{"formula": "TiV2C (titanium vanadium carbide)", "sg": "P4/nmm, tetragonal", "case": "partner: MgO(001)", "xc": "r2SCAN+rVV10", "W_adh with MgO(001) (DFT, r²SCAN+rVV10) [J/m^2]": 2.43}
{"formula": "TiVC2 (titanium vanadium carbide)", "sg": "R-3m, rhombohedral", "case": "partner: MgO(001)", "xc": "r2SCAN+rVV10", "W_adh with MgO(001) (DFT, r²SCAN+rVV10) [J/m^2]": 2.16, "W_ad/W_coh with MgO(001) (r²SCAN+rVV10)": 0.59, "specific interfacial energy σ with the (001) face of MgO calculated using r2SCAN+rVV10 [J/m^2]": 0.92}
{"formula": "Hf5Si3N", "sg": "P6_3/mcm, hexagonal", "case": "partner: MgO(001)", "xc": "r2SCAN+rVV10", "W_adh with MgO(001) (DFT, r²SCAN+rVV10) [J/m^2]": 1.10, "W_ad/W_coh with MgO(001) (r²SCAN+rVV10)": 0.21}